formula	space group	theory	volume [Å³/atom]
FeCoSi4	R-3m	r²SCAN	12.7
ordered Cd<sub>0.5</sub>Zn<sub>0.5</sub>Te	P-4m2	r²SCAN+rVV10	31.2
AuO<sub>5</sub>Pd<sub>4</sub>	P4<sub>2</sub>/m	r²SCAN	13.0
AsMg<sub>3</sub>P	R-3	HSE06+D3	20.3